Co3NiSi8 [Cmmm], neutral Co vacancy (site 2 of 2), 24-atom cell, from the pure elements
functional: DFT-PBEsol
energy of formation: 2.8 eV

trigonal LuY2LaO6 [P3m1], Mg_Lu, 1 in 4
functional: B3LYP
calculated largest spacing between adjacent energy levels near the Fermi level: 4.924 eV
calculated electronic gap between occupied and empty levels: 0.739 eV
net μ_spin per cell: 1 μB
maximum local spin moment: 0.178 μB

Cd2Zn4S3Te2Se [Cm]
functional: Stillinger-Weber (force field)
G_VRH: 31.93 GPa
Young's modulus (Voigt–Reuss–Hill average): 83.49 GPa
maximum zone-centre phonon frequency ω_max of the modelled cell: 427.9 cm⁻¹
mixing energy relative to Cd2Zn4S3Te3 and Cd2Zn4S3Se3 in the Cm structure: 25.14 meV atom⁻¹
Poisson's ratio (Voigt–Reuss–Hill average): 0.307
polycrystalline longitudinal elastic wave velocity vl: 4.724 km s⁻¹

monoclinic WP2(100) surface, 14.9 Å film
functional: DFT-PBE
near-Fermi-level density of states (DOS, window half-width ≈ 0.2 eV): 0.445 states/eV per atom